DFT results

formula	system	method	remark	sum of net atomic Bader charges over the adsorbate [e]	adsorbate-induced work function change [eV]	highest harmonic wavenumber of the adsorbate [cm⁻¹]
C2H5 adsorbed on Ir(111) precovered with 1.9 (Cp) per nm²	1.61 nm² cell	rev-vdW-DF2	the layer has a lower arrangement that the search missed	-0.14	-0.01	2967